DFT results

Mg4CdZnO6 (P-3m1), -2.4% uniaxial strain along [0001]
functional: DFT-HSE06
theoretical band gap: 4.03 eV

BaS3 (Aea2), -1.2% uniaxial strain along [010]
functional: DFT-PBEsol
energy relative to the unstrained cell: 0.354 meV/atom
uniaxial stress, positive in tension: -0.334 GPa

RhAlF6 (R-3)
functional: HISS
volume: 11.6 Å³ per atom

Al5AsSb4 (I-4m2)
functional: PET-MAD-S 1.6 (machine-learned potential)
elastic constant C44: 39.63 GPa
Poisson's ratio (Hill average): 0.265
Vickers hardness (empirical estimate): 4.498 GPa
longitudinal speed of sound in a polycrystal: 4.764 km/s
transverse speed of sound in a polycrystal: 2.692 km/s
elastic Debye temperature: 293.0 K